| Compound | Space group | Case | Theory | Remark | ⁶⁹Ga A-tensor eigenvalue of least magnitude [MHz] | Intermediate-magnitude principal value of the ⁶⁹Ga hyperfine tensor [MHz] | ⁶⁹Ga principal hyperfine coupling constant (largest in magnitude) [MHz] |
|---|---|---|---|---|---|---|---|
| wurtzite GaN | P63mc | Mn on Ga's site next to a vacancy of N, charge +3, spin 2, about Cs symmetry, nucleus: Ga with 4 N at 1.92 to 1.98 Å, 2.97 Å from the atom with the most spin, mean of 2 alike | HSE | the isotropic part lacks core polarization | 9.78 | 10.5 | 13.8 |